Simulation summary

r2SCAN ΔSCF on r2SCAN+rVV10 geometries predicts that a Cl atom (bonded to Ti, and to Al of the surface; one of 2 alike) of intact adsorbed TiCl4 on pristine Al(111) (adsorbate coverage of 0.91 per nm²) (remark: its lab check passed, but had no case like this) has a core-level Cl 2p3/2 binding energy (from the Fermi level, calibrated to one measured line) of 198.82 eV.